Relaxed structures from a DFT study of the reaction O-BCl2* + H2O → O-BCl(OH)* + HCl (co-reactant's ligand exchange; following O-H* + BCl3 → O-BCl2* + HCl; the grafted B is bonded to one O of the surface) on hydroxylated α-Al2O3(0001), with 15.3 bridging OH per nm²

They can include metastable forms, forms that only their symmetry keeps from distorting, and reference structures, such as a clean host or a free molecule. Many lattices were held, and may come from another functional. Learned potentials proposed many of the starting structures, and made any amorphous part.

A slab (49 Al, 1 B, 2 Cl, 22 H and 85 O atoms), relaxed in r2SCAN+rVV10 with the first 35 atoms held:
159
Lattice="12.5758 0 0 -6.2879 10.891 0 0 0 22.5" pbc="T T F"
Al 0.001 0 6
Al 8.085 1.556 6
Al 3.594 3.112 6
Al -0.897 4.668 6
Al 7.187 6.224 6
Al 2.696 7.78 6
Al -1.796 9.335 6
O 11.002 0.59 6.137
O 1.299 1.069 6.137
O 3.871 1.453 6.137
O 6.511 2.146 6.137
O 9.383 2.625 6.137
O -0.621 3.009 6.137
O 2.019 3.702 6.137
O 4.892 4.181 6.137
O 7.464 4.565 6.137
O -2.472 5.258 6.137
O 0.401 5.737 6.137
O 2.972 6.121 6.137
O 5.612 6.814 6.137
O -4.091 7.293 6.137
O -1.519 7.677 6.137
O 1.121 8.369 6.137
O 3.994 8.848 6.137
O 6.565 9.233 6.137
O -3.37 9.925 6.137
O -0.498 10.404 6.137
O 2.074 10.788 6.137
Al 5.39 1.038 7.002
Al 0.899 2.594 7.002
Al 8.984 4.149 7.002
Al 4.492 5.705 7.002
Al 0.001 7.261 7.002
Al -4.49 8.817 7.002
Al 3.594 10.373 7.002
Al 2.696 0.518 7.277
Al 10.779 2.075 7.277
Al 6.29 3.632 7.279
Al 1.797 5.188 7.278
Al -2.695 6.742 7.28
Al 5.391 8.298 7.281
Al 0.898 9.856 7.278
O 4.278 0.065 8.276
O 6.789 0.56 8.274
O 9.6 0.933 8.274
O -0.214 1.622 8.277
O 2.297 2.113 8.268
O 5.109 2.487 8.271
O 7.87 3.181 8.278
O 10.38 3.672 8.272
O 0.617 4.047 8.278
O 3.374 4.739 8.285
O 5.887 5.228 8.274
O 8.7 5.601 8.279
O -1.109 6.29 8.282
O 1.401 6.783 8.284
O 4.2 7.149 8.289
O 6.97 7.846 8.278
O -3.092 8.337 8.276
O -0.279 8.71 8.281
O 2.476 9.402 8.282
O 4.99 9.894 8.275
O -4.773 10.267 8.276
Al 3.6 3.105 9.137
Al -0.901 4.662 9.147
Al -6.286 10.887 9.149
Al 8.088 1.559 9.15
Al 7.184 6.223 9.154
Al 2.692 7.786 9.157
Al -1.796 9.335 9.15
Al 5.396 1.038 9.607
Al 0.892 2.585 9.598
Al 8.977 4.155 9.611
Al 4.49 5.705 9.612
Al -0.003 7.266 9.608
Al -4.491 8.818 9.607
Al 3.594 10.378 9.607
O 8.362 0.132 10.447
O 3.872 1.668 10.45
O -0.621 3.241 10.447
O 2.215 3.568 10.441
O 4.706 4.068 10.449
O 11.19 0.482 10.461
O 1.115 0.964 10.459
O 6.698 2.037 10.461
O 9.203 2.527 10.459
O 7.457 4.792 10.462
O -2.28 5.152 10.46
O 0.232 5.649 10.479
O 2.945 6.342 10.517
O 5.795 6.706 10.456
O 8.294 7.188 10.461
O -1.52 7.902 10.463
O 1.303 8.243 10.491
O 3.811 8.735 10.451
O 6.566 9.46 10.456
O -3.182 9.813 10.461
O -0.68 10.296 10.459
Al 1.805 5.122 11.344
Al 2.699 0.516 11.384
Al 10.786 2.085 11.384
Al 6.294 3.627 11.409
Al -2.705 6.745 11.384
Al 5.402 8.301 11.381
Al 0.906 9.868 11.378
Al 12.557 0.025 11.717
Al 8.067 1.586 11.718
Al 3.6 3.11 11.695
Al -0.915 4.704 11.717
Al 7.161 6.237 11.728
Al 2.69 7.822 11.735
Al -1.813 9.359 11.719
O 0.647 4.241 12.505
H 3.928 5.307 12.52
O 6.938 0.448 12.594
H 4.822 0.612 12.648
O 9.613 1.112 12.558
O -0.414 1.551 12.615
O 2.457 2.014 12.602
H 0.349 2.154 12.629
O 5.118 2.656 12.562
O 7.665 3.099 12.619
O -2.023 3.569 12.607
O 3.191 4.667 12.578
O 6.009 5.121 12.564
O 8.709 5.767 12.554
O -1.325 6.227 12.618
H -0.637 6.913 12.613
O 4.23 7.335 12.555
O 6.765 7.767 12.619
O -2.948 8.231 12.596
H 7.524 8.376 12.645
O -0.269 8.876 12.572
O 2.295 9.368 12.557
O 5.142 9.785 12.591
H 3.043 9.99 12.602
O -4.765 10.445 12.56
O -2.216 10.88 12.619
H 8.401 3.734 12.658
O 1.638 6.753 12.892
H 7.309 0.176 13.439
H 2.855 1.734 13.433
H -1.637 3.289 13.442
H 0.844 4.372 13.439
H -2.599 7.959 13.448
H 5.498 9.507 13.439
H 9.769 1.361 13.469
H 5.228 2.902 13.489
H 6.121 4.913 13.496
H 8.878 5.966 13.475
H 4.406 7.535 13.476
H -0.118 9.165 13.475
H -4.596 10.692 13.47
B 1.54 6.79 14.189
H 3.808 4.36 14.28
O 4.516 4.12 14.914
Cl 1.213 5.34 15.237
Cl 1.716 8.236 15.231
H 4.121 4.186 15.788

A slab (49 Al, 1 B, 2 Cl, 22 H and 85 O atoms), relaxed in r2SCAN+rVV10 with the first 35 atoms held:
159
Lattice="12.5758 0 0 -6.2879 10.891 0 0 0 22.5" pbc="T T F"
Al 0.001 0 6
Al 8.085 1.556 6
Al 3.594 3.112 6
Al -0.897 4.668 6
Al 7.187 6.224 6
Al 2.696 7.78 6
Al -1.796 9.335 6
O 11.002 0.59 6.137
O 1.299 1.069 6.137
O 3.871 1.453 6.137
O 6.511 2.146 6.137
O 9.383 2.625 6.137
O -0.621 3.009 6.137
O 2.019 3.702 6.137
O 4.892 4.181 6.137
O 7.464 4.565 6.137
O -2.472 5.258 6.137
O 0.401 5.737 6.137
O 2.972 6.121 6.137
O 5.612 6.814 6.137
O -4.091 7.293 6.137
O -1.519 7.677 6.137
O 1.121 8.369 6.137
O 3.994 8.848 6.137
O 6.565 9.233 6.137
O -3.37 9.925 6.137
O -0.498 10.404 6.137
O 2.074 10.788 6.137
Al 5.39 1.038 7.002
Al 0.899 2.594 7.002
Al 8.984 4.149 7.002
Al 4.492 5.705 7.002
Al 0.001 7.261 7.002
Al -4.49 8.817 7.002
Al 3.594 10.373 7.002
Al 2.696 0.518 7.277
Al 10.779 2.074 7.277
Al 6.29 3.632 7.279
Al 1.798 5.188 7.279
Al -2.695 6.743 7.279
Al 5.391 8.299 7.281
Al 0.898 9.856 7.279
O 4.279 0.066 8.277
O 6.789 0.56 8.277
O 9.599 0.933 8.276
O -0.214 1.622 8.277
O 2.298 2.112 8.27
O 5.109 2.487 8.275
O 7.87 3.179 8.278
O 10.381 3.672 8.274
O 0.617 4.047 8.277
O 3.375 4.738 8.287
O 5.887 5.226 8.272
O 8.701 5.599 8.276
O -1.11 6.29 8.282
O 1.399 6.785 8.283
O 4.2 7.15 8.287
O 6.969 7.847 8.274
O -3.091 8.338 8.274
O -0.28 8.71 8.283
O 2.474 9.403 8.282
O 4.989 9.895 8.275
O -4.774 10.267 8.273
Al 3.599 3.104 9.145
Al -0.899 4.664 9.143
Al 7.184 6.222 9.148
Al -6.286 10.887 9.149
Al 8.088 1.558 9.151
Al 2.691 7.786 9.157
Al -1.797 9.336 9.152
Al 5.394 1.035 9.609
Al 0.894 2.583 9.598
Al 8.981 4.155 9.609
Al 4.486 5.706 9.613
Al -0.003 7.266 9.609
Al -4.491 8.819 9.605
Al 3.592 10.378 9.608
O -0.621 3.24 10.447
O 2.214 3.568 10.442
O 8.292 7.184 10.446
O 3.807 8.739 10.449
O 8.361 0.129 10.455
O 11.188 0.483 10.461
O 1.113 0.962 10.458
O 3.876 1.673 10.459
O 6.698 2.036 10.464
O 9.201 2.526 10.463
O 4.707 4.073 10.459
O 7.46 4.789 10.455
O -2.28 5.153 10.465
O 0.233 5.647 10.478
O 2.942 6.343 10.503
O 5.797 6.7 10.452
O -1.522 7.898 10.467
O 1.302 8.243 10.498
O 6.565 9.461 10.451
O -3.181 9.819 10.451
O -0.679 10.295 10.466
Al 1.813 5.125 11.348
Al 2.698 0.515 11.383
Al 10.786 2.082 11.385
Al 6.295 3.632 11.387
Al -2.719 6.748 11.389
Al 5.405 8.301 11.378
Al 0.904 9.862 11.387
Al 12.554 0.023 11.718
Al 8.067 1.584 11.719
Al 3.588 3.121 11.714
Al -0.908 4.693 11.704
Al 7.163 6.243 11.717
Al 2.702 7.817 11.732
Al -1.821 9.35 11.722
O 0.646 4.238 12.512
O 4.251 7.325 12.522
O 6.941 0.447 12.607
H 4.821 0.603 12.647
O 9.611 1.117 12.563
O -0.417 1.551 12.615
O 2.447 2.004 12.594
H 0.349 2.152 12.629
O 5.12 2.655 12.566
O 7.663 3.104 12.621
O -2.022 3.575 12.609
O 3.162 4.655 12.59
O 6.034 5.112 12.598
H 3.909 5.28 12.624
O 8.699 5.777 12.564
O -1.3 6.228 12.608
H -0.612 6.917 12.596
O 6.771 7.774 12.604
O -2.968 8.234 12.563
H 7.535 8.377 12.622
O -0.275 8.872 12.583
O 2.285 9.352 12.586
O 5.135 9.785 12.588
H 3.039 9.967 12.63
O -4.766 10.443 12.555
O -2.218 10.874 12.623
H 8.407 3.732 12.653
O 1.649 6.755 12.881
H 7.341 0.165 13.435
H 2.815 1.727 13.438
H -1.632 3.288 13.44
H 0.823 4.401 13.443
H 6.412 4.85 13.442
H 5.479 9.496 13.438
H 9.773 1.366 13.474
H 5.291 2.907 13.474
H 8.831 6.015 13.491
H 4.397 7.503 13.452
H -2.819 8.025 13.495
H -0.178 9.197 13.482
H -4.596 10.666 13.471
H -1.902 6.373 14.2
B 1.703 6.739 14.182
O -2.552 6.691 14.878
Cl 0.678 5.659 15.217
Cl 2.751 7.759 15.219
H -2.135 6.575 15.735

A slab (49 Al, 1 B, 1 Cl, 21 H and 85 O atoms), relaxed in r2SCAN+rVV10 with the first 35 atoms held:
157
Lattice="12.5758 0 0 -6.2879 10.891 0 0 0 22.5" pbc="T T F"
Al 0.001 0 6
Al 8.085 1.556 6
Al 3.594 3.112 6
Al -0.897 4.668 6
Al 7.187 6.224 6
Al 2.696 7.78 6
Al -1.796 9.335 6
O 11.002 0.59 6.137
O 1.299 1.069 6.137
O 3.871 1.453 6.137
O 6.511 2.146 6.137
O 9.383 2.625 6.137
O -0.621 3.009 6.137
O 2.019 3.702 6.137
O 4.892 4.181 6.137
O 7.464 4.565 6.137
O -2.472 5.258 6.137
O 0.401 5.737 6.137
O 2.972 6.121 6.137
O 5.612 6.814 6.137
O -4.091 7.293 6.137
O -1.519 7.677 6.137
O 1.121 8.369 6.137
O 3.994 8.848 6.137
O 6.565 9.233 6.137
O -3.37 9.925 6.137
O -0.498 10.404 6.137
O 2.074 10.788 6.137
Al 5.39 1.038 7.002
Al 0.899 2.594 7.002
Al 8.984 4.149 7.002
Al 4.492 5.705 7.002
Al 0.001 7.261 7.002
Al -4.49 8.817 7.002
Al 3.594 10.373 7.002
Al 2.696 0.518 7.278
Al 10.779 2.074 7.279
Al 6.29 3.631 7.278
Al 1.797 5.188 7.279
Al -2.694 6.742 7.279
Al 5.391 8.299 7.281
Al 0.898 9.855 7.278
O 4.275 0.066 8.276
O 6.788 0.56 8.275
O 9.6 0.933 8.276
O -0.214 1.624 8.279
O 2.296 2.116 8.275
O 5.108 2.488 8.274
O 7.87 3.178 8.278
O 10.382 3.67 8.275
O 0.618 4.046 8.281
O 3.375 4.737 8.284
O 5.888 5.227 8.275
O 8.7 5.599 8.276
O -1.11 6.287 8.28
O 1.4 6.781 8.28
O 4.203 7.152 8.285
O 6.968 7.846 8.278
O -3.095 8.338 8.273
O -0.281 8.71 8.276
O 2.479 9.404 8.278
O 4.991 9.895 8.276
O -4.775 10.268 8.276
Al 0.001 -0.001 9.15
Al 3.597 3.109 9.141
Al -0.898 4.664 9.149
Al 7.186 6.222 9.149
Al -1.797 9.332 9.149
Al 8.088 1.555 9.152
Al 2.691 7.785 9.153
Al 5.392 1.033 9.604
Al 0.896 2.593 9.607
Al 8.982 4.149 9.607
Al 4.487 5.707 9.609
Al -0.002 7.265 9.608
Al -4.495 8.818 9.606
Al 3.593 10.376 9.609
O -1.53 7.896 10.447
O 8.36 0.124 10.456
O 11.189 0.481 10.462
O 1.114 0.965 10.462
O 3.869 1.673 10.452
O 6.698 2.033 10.459
O 9.199 2.521 10.464
O -0.62 3.239 10.458
O 2.209 3.586 10.466
O 4.708 4.071 10.457
O 7.462 4.79 10.457
O -2.283 5.145 10.459
O 0.226 5.641 10.479
O 2.96 6.343 10.495
O 5.794 6.7 10.463
O 8.293 7.186 10.458
O 1.313 8.253 10.463
O 3.81 8.739 10.458
O 6.563 9.459 10.458
O -3.187 9.811 10.46
O -0.687 10.295 10.454
Al 2.696 0.51 11.383
Al 10.783 2.079 11.387
Al 6.299 3.627 11.38
Al 1.802 5.172 11.379
Al -2.702 6.741 11.378
Al 5.396 8.3 11.386
Al 0.897 9.857 11.382
Al 12.554 0.022 11.719
Al 8.065 1.573 11.723
Al 3.591 3.102 11.697
Al -0.917 4.695 11.718
Al 7.163 6.244 11.717
Al 2.682 7.814 11.724
Al -1.818 9.353 11.717
O -0.271 8.875 12.518
O 6.929 0.445 12.592
H 4.833 0.585 12.642
O 9.61 1.106 12.561
O -0.42 1.546 12.62
O 2.454 2.007 12.607
H 0.342 2.151 12.64
O 5.125 2.649 12.552
O 7.662 3.1 12.62
O -2.035 3.564 12.605
H 8.416 3.716 12.645
O 0.636 4.239 12.557
O 3.221 4.649 12.594
O 6.032 5.11 12.596
H 3.984 5.262 12.579
O 8.703 5.765 12.557
O -1.328 6.22 12.611
H -0.625 6.892 12.599
O 4.224 7.327 12.558
O 6.764 7.765 12.619
O -2.946 8.222 12.598
H 7.521 8.377 12.646
O 2.277 9.336 12.602
O 5.14 9.782 12.598
H 3.025 9.957 12.638
O -4.767 10.439 12.56
O -2.223 10.877 12.615
O 1.594 6.706 12.729
H 7.26 0.141 13.442
H 2.847 1.704 13.431
H -1.661 3.283 13.445
H 6.407 4.834 13.437
H -2.575 7.955 13.444
H 5.505 9.506 13.443
H 9.775 1.332 13.476
H 5.307 2.866 13.466
H 0.777 4.388 13.496
H 8.882 6.009 13.466
H 4.398 7.541 13.476
H -0.048 8.918 13.454
H -4.595 10.673 13.473
H 2.61 4.967 14.044
B 1.582 6.549 14.066
O 2.079 5.478 14.723
Cl 0.826 7.774 15.172

A slab (49 Al, 1 B, 1 Cl, 21 H and 85 O atoms), relaxed in r2SCAN+rVV10 with the first 35 atoms held:
157
Lattice="12.5758 0 0 -6.2879 10.891 0 0 0 22.5" pbc="T T F"
Al 0.001 0 6
Al 8.085 1.556 6
Al 3.594 3.112 6
Al -0.897 4.668 6
Al 7.187 6.224 6
Al 2.696 7.78 6
Al -1.796 9.335 6
O 11.002 0.59 6.137
O 1.299 1.069 6.137
O 3.871 1.453 6.137
O 6.511 2.146 6.137
O 9.383 2.625 6.137
O -0.621 3.009 6.137
O 2.019 3.702 6.137
O 4.892 4.181 6.137
O 7.464 4.565 6.137
O -2.472 5.258 6.137
O 0.401 5.737 6.137
O 2.972 6.121 6.137
O 5.612 6.814 6.137
O -4.091 7.293 6.137
O -1.519 7.677 6.137
O 1.121 8.369 6.137
O 3.994 8.848 6.137
O 6.565 9.233 6.137
O -3.37 9.925 6.137
O -0.498 10.404 6.137
O 2.074 10.788 6.137
Al 5.39 1.038 7.002
Al 0.899 2.594 7.002
Al 8.984 4.149 7.002
Al 4.492 5.705 7.002
Al 0.001 7.261 7.002
Al -4.49 8.817 7.002
Al 3.594 10.373 7.002
Al 2.695 0.519 7.278
Al 10.78 2.074 7.278
Al 6.289 3.631 7.279
Al 1.799 5.187 7.279
Al -2.695 6.742 7.278
Al 5.39 8.299 7.28
Al 0.899 9.855 7.278
O 4.277 0.066 8.278
O 6.788 0.559 8.277
O 9.599 0.933 8.276
O -0.214 1.624 8.278
O 2.297 2.115 8.274
O 5.108 2.487 8.276
O 7.87 3.178 8.279
O 10.38 3.672 8.275
O 0.617 4.046 8.277
O 3.376 4.736 8.282
O 5.888 5.225 8.273
O 8.7 5.6 8.277
O -1.111 6.289 8.282
O 1.398 6.783 8.28
O 4.204 7.152 8.282
O 6.971 7.847 8.276
O -3.092 8.338 8.276
O -0.282 8.71 8.279
O 2.477 9.403 8.279
O 4.991 9.896 8.275
O -4.773 10.268 8.276
Al 3.596 3.11 9.149
Al -0.896 4.664 9.142
Al 7.183 6.222 9.147
Al -1.795 9.334 9.147
Al 0.001 0 9.151
Al 8.087 1.555 9.151
Al 2.694 7.783 9.153
Al 5.39 1.037 9.608
Al 0.899 2.592 9.606
Al 8.978 4.15 9.606
Al 4.485 5.706 9.613
Al 0.003 7.262 9.605
Al -4.496 8.821 9.604
Al 3.593 10.374 9.608
O 8.362 0.125 10.457
O 11.188 0.482 10.461
O 1.113 0.964 10.461
O 3.871 1.674 10.459
O 6.697 2.033 10.465
O 9.199 2.523 10.463
O -0.624 3.238 10.452
O 2.208 3.584 10.457
O 4.708 4.073 10.459
O 7.463 4.79 10.46
O -2.285 5.149 10.464
O 0.223 5.638 10.477
O 2.95 6.342 10.478
O 5.801 6.701 10.453
O 8.295 7.188 10.453
O -1.519 7.895 10.464
O 1.305 8.251 10.476
O 3.808 8.74 10.45
O 6.564 9.46 10.456
O -3.183 9.813 10.459
O -0.681 10.294 10.463
Al 2.696 0.518 11.386
Al 10.782 2.077 11.384
Al 6.291 3.629 11.388
Al 1.81 5.167 11.393
Al -2.718 6.742 11.369
Al 5.4 8.3 11.39
Al 0.909 9.853 11.382
Al 12.553 0.02 11.721
Al 8.064 1.576 11.72
Al 3.58 3.127 11.715
Al -0.912 4.686 11.7
Al 7.156 6.243 11.715
Al 2.701 7.802 11.723
Al -1.818 9.36 11.711
O 0.629 4.23 12.546
H -0.63 6.943 12.477
O 4.248 7.323 12.515
O 6.941 0.435 12.604
H 4.82 0.605 12.649
O 9.608 1.113 12.563
O -0.42 1.549 12.617
O 2.444 2.001 12.598
H 0.345 2.15 12.629
O 5.116 2.652 12.564
O 7.661 3.096 12.623
O -2.029 3.574 12.612
O 3.163 4.643 12.609
O 6.037 5.11 12.599
O 8.707 5.772 12.561
O -1.297 6.24 12.604
O 6.776 7.769 12.612
O -2.947 8.224 12.59
H 7.529 8.385 12.634
O -0.279 8.865 12.572
O 2.276 9.326 12.603
O 5.133 9.785 12.591
H 3.034 9.935 12.649
O -4.766 10.438 12.558
O -2.218 10.874 12.622
H 8.413 3.713 12.654
H 3.898 5.278 12.668
O 1.613 6.705 12.724
H 7.336 0.156 13.436
H 2.819 1.729 13.44
H -1.629 3.27 13.432
H 6.406 4.842 13.446
H -2.597 7.975 13.449
H 5.453 9.493 13.449
H 9.772 1.352 13.476
H 5.278 2.908 13.473
H 0.834 4.347 13.476
H 8.839 6.052 13.468
H 4.338 7.441 13.464
H -0.149 9.166 13.474
H -4.601 10.673 13.472
H -0.377 6.072 14.085
B 1.472 6.651 14.056
O 0.374 6.194 14.71
Cl 2.769 7.187 15.205

A slab (49 Al, 1 B, 1 Cl, 21 H and 85 O atoms), relaxed in r2SCAN+rVV10 with the first 35 atoms held:
157
Lattice="12.5758 0 0 -6.2879 10.891 0 0 0 22.5" pbc="T T F"
Al 0.001 0 6
Al 8.085 1.556 6
Al 3.594 3.112 6
Al -0.897 4.668 6
Al 7.187 6.224 6
Al 2.696 7.78 6
Al -1.796 9.335 6
O 11.002 0.59 6.137
O 1.299 1.069 6.137
O 3.871 1.453 6.137
O 6.511 2.146 6.137
O 9.383 2.625 6.137
O -0.621 3.009 6.137
O 2.019 3.702 6.137
O 4.892 4.181 6.137
O 7.464 4.565 6.137
O -2.472 5.258 6.137
O 0.401 5.737 6.137
O 2.972 6.121 6.137
O 5.612 6.814 6.137
O -4.091 7.293 6.137
O -1.519 7.677 6.137
O 1.121 8.369 6.137
O 3.994 8.848 6.137
O 6.565 9.233 6.137
O -3.37 9.925 6.137
O -0.498 10.404 6.137
O 2.074 10.788 6.137
Al 5.39 1.038 7.002
Al 0.899 2.594 7.002
Al 8.984 4.149 7.002
Al 4.492 5.705 7.002
Al 0.001 7.261 7.002
Al -4.49 8.817 7.002
Al 3.594 10.373 7.002
Al 2.695 0.519 7.278
Al 10.78 2.075 7.278
Al 6.289 3.632 7.279
Al 1.797 5.186 7.28
Al -2.694 6.742 7.279
Al 5.392 8.298 7.28
Al 0.898 9.855 7.277
O 4.278 0.065 8.277
O 6.789 0.559 8.276
O 9.598 0.931 8.277
O -0.215 1.622 8.276
O 2.297 2.114 8.272
O 5.107 2.487 8.275
O 7.869 3.179 8.277
O 10.38 3.671 8.273
O 0.616 4.046 8.276
O 3.376 4.738 8.283
O 5.888 5.227 8.274
O 8.699 5.6 8.276
O -1.11 6.29 8.281
O 1.399 6.785 8.281
O 4.204 7.153 8.284
O 6.97 7.846 8.278
O -3.092 8.337 8.276
O -0.279 8.711 8.28
O 2.477 9.403 8.28
O 4.99 9.894 8.276
O -4.773 10.266 8.276
Al 0.003 0 9.149
Al 8.087 1.558 9.148
Al 3.594 3.109 9.148
Al 7.185 6.221 9.15
Al 2.694 7.782 9.144
Al -1.796 9.333 9.147
Al -0.896 4.664 9.15
Al 5.389 1.039 9.605
Al 0.897 2.593 9.607
Al 8.981 4.152 9.606
Al 4.485 5.703 9.614
Al -0.001 7.26 9.61
Al -4.493 8.818 9.606
Al 3.595 10.376 9.604
O -0.626 3.236 10.447
O 8.363 0.122 10.459
O 11.187 0.479 10.461
O 1.114 0.962 10.458
O 3.872 1.672 10.457
O 6.698 2.033 10.461
O 9.198 2.521 10.46
O 2.21 3.582 10.453
O 4.71 4.071 10.455
O 7.461 4.789 10.458
O -2.284 5.147 10.457
O 0.226 5.643 10.478
O 2.95 6.342 10.488
O 5.795 6.701 10.462
O 8.295 7.186 10.459
O -1.518 7.902 10.462
O 1.305 8.258 10.482
O 3.808 8.738 10.455
O 6.564 9.459 10.457
O -3.183 9.812 10.46
O -0.682 10.298 10.461
Al 2.698 0.515 11.387
Al 10.786 2.08 11.384
Al 6.291 3.629 11.385
Al 1.8 5.153 11.412
Al -2.702 6.738 11.379
Al 5.403 8.301 11.386
Al 0.895 9.865 11.374
Al 12.558 0.026 11.717
Al 8.069 1.584 11.714
Al 3.58 3.122 11.712
Al -0.915 4.692 11.717
Al 7.162 6.242 11.719
Al 2.696 7.788 11.697
Al -1.818 9.352 11.713
O 0.625 4.213 12.531
O 4.23 7.334 12.548
O 6.939 0.445 12.592
H 4.816 0.609 12.642
O 9.607 1.102 12.562
O -0.421 1.548 12.615
O 2.446 1.996 12.591
H 0.329 2.169 12.639
O 5.118 2.651 12.561
O 7.663 3.099 12.621
O -2.042 3.561 12.6
H 8.415 3.717 12.645
O 3.174 4.639 12.601
O 6.037 5.11 12.602
O 8.704 5.765 12.556
O -1.336 6.216 12.612
H -0.626 6.877 12.619
O 6.767 7.768 12.618
O -2.946 8.224 12.596
H 7.523 8.38 12.645
O -0.268 8.883 12.581
O 2.316 9.35 12.592
O 5.137 9.787 12.594
H 3.074 9.969 12.593
O -4.767 10.434 12.56
O -2.215 10.871 12.62
H 3.915 5.265 12.651
O 1.613 6.696 12.744
H 2.802 1.743 13.447
H -1.652 3.299 13.44
H 6.419 4.834 13.44
H -2.585 7.946 13.443
H 5.496 9.506 13.44
H 7.283 0.215 13.459
H 9.777 1.367 13.467
H 5.267 2.92 13.469
H 0.797 4.414 13.462
H 8.889 5.992 13.467
H 4.401 7.494 13.477
H -0.186 9.191 13.487
H -4.598 10.681 13.47
H 2.06 8.696 14.048
B 1.544 6.864 14.078
O 1.824 8.012 14.733
Cl 1.036 5.537 15.21

A slab (49 Al, 1 B, 1 Cl, 21 H and 85 O atoms), relaxed in r2SCAN+rVV10 with the first 35 atoms held:
157
Lattice="12.5758 0 0 -6.2879 10.891 0 0 0 22.5" pbc="T T F"
Al 0.001 0 6
Al 8.085 1.556 6
Al 3.594 3.112 6
Al -0.897 4.668 6
Al 7.187 6.224 6
Al 2.696 7.78 6
Al -1.796 9.335 6
O 11.002 0.59 6.137
O 1.299 1.069 6.137
O 3.871 1.453 6.137
O 6.511 2.146 6.137
O 9.383 2.625 6.137
O -0.621 3.009 6.137
O 2.019 3.702 6.137
O 4.892 4.181 6.137
O 7.464 4.565 6.137
O -2.472 5.258 6.137
O 0.401 5.737 6.137
O 2.972 6.121 6.137
O 5.612 6.814 6.137
O -4.091 7.293 6.137
O -1.519 7.677 6.137
O 1.121 8.369 6.137
O 3.994 8.848 6.137
O 6.565 9.233 6.137
O -3.37 9.925 6.137
O -0.498 10.404 6.137
O 2.074 10.788 6.137
Al 5.39 1.038 7.002
Al 0.899 2.594 7.002
Al 8.984 4.149 7.002
Al 4.492 5.705 7.002
Al 0.001 7.261 7.002
Al -4.49 8.817 7.002
Al 3.594 10.373 7.002
Al 2.695 0.519 7.278
Al 10.78 2.074 7.278
Al 6.289 3.631 7.279
Al 1.799 5.187 7.279
Al -2.695 6.742 7.278
Al 5.39 8.299 7.28
Al 0.899 9.855 7.278
O 4.277 0.066 8.278
O 6.787 0.559 8.277
O 9.599 0.933 8.276
O -0.214 1.624 8.278
O 2.297 2.115 8.274
O 5.107 2.487 8.276
O 7.87 3.178 8.279
O 10.38 3.671 8.275
O 0.617 4.046 8.277
O 3.376 4.736 8.282
O 5.889 5.226 8.273
O 8.7 5.6 8.277
O -1.111 6.289 8.281
O 1.398 6.783 8.279
O 4.204 7.152 8.282
O 6.971 7.847 8.276
O -3.092 8.337 8.276
O -0.282 8.71 8.279
O 2.477 9.402 8.278
O 4.991 9.896 8.275
O -4.774 10.267 8.276
Al 3.596 3.109 9.149
Al -0.897 4.664 9.142
Al 7.183 6.222 9.147
Al -1.795 9.334 9.147
Al 0.001 0 9.151
Al 8.087 1.555 9.151
Al 2.694 7.783 9.153
Al 5.39 1.037 9.608
Al 0.899 2.592 9.606
Al 8.979 4.15 9.606
Al 4.484 5.706 9.614
Al 0.003 7.262 9.604
Al -4.496 8.821 9.604
Al 3.594 10.375 9.608
O 8.362 0.125 10.456
O 11.188 0.482 10.461
O 1.112 0.964 10.461
O 3.871 1.674 10.459
O 6.697 2.033 10.465
O 9.199 2.523 10.463
O -0.624 3.238 10.452
O 2.208 3.584 10.458
O 4.708 4.073 10.46
O 7.463 4.789 10.459
O -2.285 5.149 10.463
O 0.223 5.638 10.477
O 2.95 6.342 10.479
O 5.8 6.701 10.454
O 8.294 7.188 10.453
O -1.52 7.895 10.464
O 1.304 8.251 10.475
O 3.809 8.74 10.45
O 6.563 9.46 10.457
O -3.183 9.813 10.459
O -0.681 10.294 10.463
Al 2.696 0.518 11.386
Al 10.782 2.077 11.384
Al 6.292 3.629 11.387
Al 1.809 5.167 11.393
Al -2.718 6.742 11.369
Al 5.399 8.3 11.39
Al 0.909 9.853 11.382
Al 12.553 0.02 11.722
Al 8.063 1.576 11.721
Al 3.581 3.128 11.716
Al -0.912 4.686 11.7
Al 7.156 6.243 11.715
Al 2.701 7.802 11.722
Al -1.819 9.36 11.71
O 0.629 4.231 12.546
H -0.633 6.945 12.477
O 4.248 7.322 12.517
O 6.941 0.435 12.605
H 4.819 0.606 12.649
O 9.609 1.113 12.562
O -0.421 1.549 12.617
O 2.445 2.002 12.598
H 0.345 2.15 12.63
O 5.117 2.652 12.564
O 7.662 3.096 12.623
O -2.029 3.574 12.611
O 3.162 4.644 12.61
O 6.041 5.108 12.602
O 8.707 5.772 12.561
O -1.298 6.239 12.604
O 6.775 7.769 12.613
O -2.948 8.225 12.589
H 7.529 8.385 12.634
O -0.28 8.865 12.573
O 2.275 9.327 12.6
O 5.133 9.784 12.591
H 3.033 9.937 12.647
O -4.766 10.438 12.558
O -2.218 10.874 12.622
H 8.415 3.712 12.652
H 3.897 5.279 12.67
O 1.612 6.707 12.723
H 7.334 0.155 13.437
H 2.816 1.73 13.442
H -1.633 3.269 13.433
H 6.424 4.83 13.438
H -2.599 7.975 13.449
H 5.456 9.492 13.448
H 9.776 1.343 13.476
H 5.278 2.908 13.473
H 0.835 4.355 13.475
H 8.84 6.051 13.468
H 4.337 7.449 13.465
H -0.151 9.169 13.474
H -4.6 10.67 13.472
H -0.38 6.066 14.082
B 1.462 6.667 14.055
O 0.368 6.197 14.708
Cl 2.74 7.247 15.203
